Computed values

[phonons at Γ and the response to a field (r²SCAN)] tetragonal Cu2CdO4 (I41/a), temperature: 900, bands: hse06, carriers: electrons, doping: 19: static relative permittivity supplied to AMSET = 13.6, effective polar optical phonon energy = 34 meV
[phonons at Γ and the response to a field (r²SCAN+rVV10)] tetragonal AgHg2AlTe4 (I-42m), temperature: 600, bands: hse06, carriers: holes, doping: 19: static relative permittivity supplied to AMSET = 17.2, effective polar optical phonon energy = 10 meV
[phonons at Γ and the response to a field (r²SCAN)] orthorhombic HgS (Pnma), temperature: 600, bands: hse06, carriers: electrons, doping: 19: static relative permittivity supplied to AMSET = 14.2, effective polar optical phonon energy = 18 meV
[phonons at Γ and the response to a field (r²SCAN)] monoclinic Cu2ZnSiTe3S (Cm): static relative permittivity supplied to AMSET = 12.1, effective polar optical phonon energy = 27 meV
[phonons at Γ and the response to a field (r²SCAN)] tetragonal Cu2HgTiTe4 (P-42m), temperature: 900, bands: hse06, carriers: electrons, doping: 19: static relative permittivity supplied to AMSET = 10.7, effective polar optical phonon energy = 11 meV
[phonons at Γ and the response to a field (r²SCAN)] In2GeS (I-42d), temperature: 900, bands: hse06, carriers: holes, doping: 19: static relative permittivity supplied to AMSET = 17.4, effective polar optical phonon energy = 31 meV
[phonons at Γ and the response to a field (r²SCAN+rVV10)] monoclinic NaAlSn5 (P21): static relative permittivity supplied to AMSET = 20.5, effective polar optical phonon energy = 10 meV
[phonons at Γ and the response to a field (r²SCAN)] cubic Ru2HfSi (Fm-3m), temperature: 600, bands: hse06, carriers: holes, doping: 19: static relative permittivity supplied to AMSET = 53.6, effective polar optical phonon energy = 37 meV
[phonons at Γ and the response to a field (r²SCAN+rVV10)] monoclinic ordered CdSb0.5As0.5 (P21/c), temperature: 600, bands: hse06, carriers: holes, doping: 19: static relative permittivity supplied to AMSET = 30.0, effective polar optical phonon energy = 10 meV
[phonons at Γ and the response to a field (r²SCAN+rVV10)] trigonal Rb2Na2Sn2Sb2BrCl (P-3m1): static relative permittivity supplied to AMSET = 9.8, effective polar optical phonon energy = 19 meV
[phonons at Γ and the response to a field (r²SCAN+rVV10)] monoclinic Te5S (C2), temperature: 300, bands: hse06, carriers: holes, doping: 19: static relative permittivity supplied to AMSET = 34.7, effective polar optical phonon energy = 14 meV
[phonons at Γ and the response to a field (r²SCAN)] Mg3V2O8 (R-3m): static relative permittivity supplied to AMSET = 8.7, effective polar optical phonon energy = 77 meV
[phonons at Γ and the response to a field (r²SCAN+rVV10)] monoclinic BiSbTe4 (Cm), temperature: 600, bands: hse06, carriers: electrons, doping: 19: static relative permittivity supplied to AMSET = 79.9, effective polar optical phonon energy = 11 meV
[phonons at Γ and the response to a field (r²SCAN)] Ca3La7Ce3N13 (R3), temperature: 600, bands: hse06, carriers: electrons, doping: 19: static relative permittivity supplied to AMSET = 116.4, effective polar optical phonon energy = 59 meV
[phonons at Γ and the response to a field (r²SCAN)] Mg2HgZnSb4 (P21), temperature: 600, bands: hse06, carriers: electrons, doping: 19: static relative permittivity supplied to AMSET = 33.6, effective polar optical phonon energy = 11 meV
[phonons at Γ and the response to a field (r²SCAN+rVV10)] monoclinic PbS3 (P21/m): static relative permittivity supplied to AMSET = 24.7, effective polar optical phonon energy = 24 meV
[phonons at Γ and the response to a field (r²SCAN+rVV10)] tetragonal Ga2Te5 (I4/m), temperature: 600, bands: hse06, carriers: electrons, doping: 19: static relative permittivity supplied to AMSET = 22.0, effective polar optical phonon energy = 19 meV
[phonons at Γ and the response to a field (r²SCAN+rVV10)] Au3TaTe4 (P-43m), temperature: 900, bands: hse06, carriers: electrons, doping: 19: static relative permittivity supplied to AMSET = 10.6, effective polar optical phonon energy = 9 meV
[phonons at Γ and the response to a field (r²SCAN)] orthorhombic ScGeSbTe4 (Pnma), temperature: 900, bands: hse06, carriers: holes, doping: 19: static relative permittivity supplied to AMSET = 30.5, effective polar optical phonon energy = 15 meV
[phonons at Γ and the response to a field (r²SCAN)] rocksalt LaP, temperature: 900, bands: hse06, carriers: electrons, doping: 19: static relative permittivity supplied to AMSET = 56.3, effective polar optical phonon energy = 33 meV
[phonons at Γ and the response to a field (r²SCAN)] rhombohedral In6MoO12 (R-3), temperature: 900, bands: hse06, carriers: electrons, doping: 19: static relative permittivity supplied to AMSET = 73.6, effective polar optical phonon energy = 58 meV
[phonons at Γ and the response to a field (r²SCAN+rVV10)] Te8S (C2), temperature: 300, bands: hse06, carriers: holes, doping: 19: static relative permittivity supplied to AMSET = 35.1, effective polar optical phonon energy = 12 meV
[phonons at Γ and the response to a field (r²SCAN+D4)] monoclinic BiScTe3 (C2/c), temperature: 600, bands: hse06, carriers: holes, doping: 19: static relative permittivity supplied to AMSET = 45.0, effective polar optical phonon energy = 15 meV
[phonons at Γ and the response to a field (r²SCAN)] monoclinic ordered Cd0.5Zn0.5Sb (P21/c): static relative permittivity supplied to AMSET = 29.3, effective polar optical phonon energy = 12 meV
[phonons at Γ and the response to a field (r²SCAN)] Hf4Zr6Rh9AuSn2Bi8 (P-4), temperature: 900, bands: hse06, carriers: electrons, doping: 19: static relative permittivity supplied to AMSET = 24.4, effective polar optical phonon energy = 26 meV
[phonons at Γ and the response to a field (r²SCAN)] orthorhombic HgCd2ZnSb4 (I212121): static relative permittivity supplied to AMSET = 10.9, effective polar optical phonon energy = 11 meV
[phonons at Γ and the response to a field (r²SCAN+rVV10)] pyrite-type CdSe2, temperature: 600, bands: hse06, carriers: electrons, doping: 19: static relative permittivity supplied to AMSET = 15.5, effective polar optical phonon energy = 18 meV
[phonons at Γ and the response to a field (r²SCAN)] Zn2Si2SbAs3 (C2): static relative permittivity supplied to AMSET = 13.5, effective polar optical phonon energy = 32 meV
[phonons at Γ and the response to a field (r²SCAN+rVV10)] PbSn2Te3 (Cmc21), temperature: 600, bands: hse06, carriers: holes, doping: 19: static relative permittivity supplied to AMSET = 60.0, effective polar optical phonon energy = 15 meV
[phonons at Γ and the response to a field (r²SCAN)] zinc-blende GaSb (F-43m), temperature: 600, bands: hse06, carriers: electrons, doping: 19: static relative permittivity supplied to AMSET = 16.8, effective polar optical phonon energy = 29 meV
[phonons at Γ and the response to a field (r²SCAN+rVV10)] orthorhombic Rb2PtSe2 (Immm), temperature: 600, bands: hse06, carriers: electrons, doping: 19: static relative permittivity supplied to AMSET = 8.2, effective polar optical phonon energy = 14 meV
[phonons at Γ and the response to a field (r²SCAN+rVV10)] Sn2SeS (Pmc21), temperature: 900, bands: hse06, carriers: holes, doping: 19: static relative permittivity supplied to AMSET = 30.0, effective polar optical phonon energy = 25 meV